Simulation summary

1. tetragonal palladium silver telluride (Pd5Ag2Te) in I4mm, -2.4% strain applied along the [001] axis: HSE calculated band gap 0.00 eV
2. cubic LaPtSn intermetallic in F-43m: r2SCAN+SOC calculated band gap 0.00 eV
3. orthorhombic titanium monoboride in Pnma: HSE calculated band gap 0.00 eV [measured: band gap 0 eV (a metal, no gap)]
4. cubic potassium tantalum niobium oxide (K4Ta3NbO12) in Im-3m, under biaxial strain of +1% in the (111) plane: HSE12 calculated band gap 3.66 eV